First-principles data

According to ωB97M(2)//PBE0-D3(BJ), the gas-phase reaction GeMe3(OH) → GeMe3 + OH (remark: not checked against measurements) has a DH_298 (bond dissociation enthalpy) of 451.8 kJ/mol.
According to ωB97M(2)//PBE0-D3(BJ), the gas-phase reaction NbCl4(NMe2) → NbCl4 + NMe2 (remark: not checked against measurements) has a DH_298 (bond dissociation enthalpy) of 255.3 kJ/mol.
According to CCSD(T)//PBE0-D3(BJ), the gas-phase reaction ZnMeF → ZnF + Me (remark: the same calculation in ωB97M-V missed its lab check) has a DH_298 (bond dissociation enthalpy) of 330.9 kJ/mol.
At the r2SCAN-D4//PBE0-D3(BJ) level, the gas-phase reaction ZrI2 → ZrI + I (remark: not checked against measurements; a ground state's spin is unsure; spin-orbit coupling is treated only roughly) shows a DH_298 (bond dissociation enthalpy) of 364.3 kJ/mol.
At the CCSD(T)//PBE0-D3(BJ) level, the gas-phase reaction GeH3(tBu) → GeH3 + tBu shows a DH_298 (bond dissociation enthalpy) of 298.6 kJ/mol.
At the PBE0-D3(BJ) level, the gas-phase reaction GaCpMe2 → GaMe2 + Cp (remark: not checked against measurements) shows a DH_298 (bond dissociation enthalpy) of 285.9 kJ/mol and a ΔS(298 K, 1 bar) for the reaction of 194 J/(mol K).
According to ωB97M(2)//PBE0-D3(BJ), the gas-phase reaction WF6(AsH3) → WF6 + AsH3 (remark: this method missed its lab check; a ligand is only loosely held) has a DH_298 (bond dissociation enthalpy) of 0.4 kJ/mol.
According to ωB97M(2)//PBE0-D3(BJ), the gas-phase reaction CuCl(OH2) → CuCl + H2O (remark: this method missed its lab check) has a DH_298 (bond dissociation enthalpy) of 129.3 kJ/mol.
According to r2SCAN-D4//PBE0-D3(BJ), the gas-phase reaction LaCp2(OH) → LaCp2 + OH (remark: not checked against measurements) has a DH_298 (bond dissociation enthalpy) of 503.2 kJ/mol.
At the CCSD(T)//PBE0-D3(BJ) level, the gas-phase reaction RuH2(CO)4 → RuH(CO)4 + H (remark: not checked against measurements) shows a DH_298 (bond dissociation enthalpy) of 312.7 kJ/mol.
At the r2SCAN-D4//PBE0-D3(BJ) level, the gas-phase reaction YCp2(NiPr2) → YCp2 + NiPr2 (remark: not checked against measurements) shows a DH_298 (bond dissociation enthalpy) of 331.0 kJ/mol.
According to PBE0-D3(BJ), the gas-phase reaction As(OH)3 → As(OH)2 + OH (remark: not checked against measurements) has a DH_298 (bond dissociation enthalpy) of 371.2 kJ/mol and a ΔS(298 K, 1 bar) for the reaction of 162 J/(mol K).